Simulation summary

HfTiZnIn [P4mm], -1.2% biaxial strain in the (001) plane by HSE06 → theoretical VBM–CBM gap 0.0 eV
FePtNi2N [P4/mmm] by PBEsol (remark: not the ground state) → theoretical VBM–CBM gap 0.0 eV
LaIr5Al2 [I4/mmm] by PET-OMat-S (machine-learned potential) → Voigt–Reuss–Hill shear modulus 94.71 GPa, polycrystalline Young's modulus (Hill) 243.6 GPa, c11 305.4 GPa, c12 125.6 GPa, c13 139.1 GPa, c33 290.2 GPa
Ni4AuSn3 [P4/mmm] by PBEsol (remark: without LO-TO splitting) → top zone-centre optical mode 205 cm⁻¹
Cu3Se2 [R32], with the lattice vectors of Pd3Se2 by WC → theoretical VBM–CBM gap 0.0 eV
VWRhPt [Pmmm], [100]–[001] shear strain: +4.5% by HSE06 → softest optical mode frequency at q = 0 (negative if unstable) 105.9 cm⁻¹
GaSb [R-3m], -2% uniaxial strain parallel to [0001] by PBEsol → strain-induced change in total energy 3.211 meV per atom, σ (uniaxial, tension positive) -1.808 GPa
In4Al2N3P3 [C222], with the lattice vectors of Ga4Al2N3P3 by r2SCAN → theoretical VBM–CBM gap 0.0 eV